Simulation summary

Task: estimate the PBE+D3(BJ) result for a neutral gallium antisite on the tellurium site (next to 3 In) in In₃GaTe₂Se₂ (P3m1, No. 156) (32-atom cell).
Answer: mean outward NN displacement Δr around the defect -0.381 Å and greatest distance moved by any host atom 0.388 Å

Q: What does PET-OMat-S (machine-learned potential) give for the (11-20) surface of AgRu (P-6m2) (4.0 Å film)?
A: The γ_surf is 1.51 J/m2.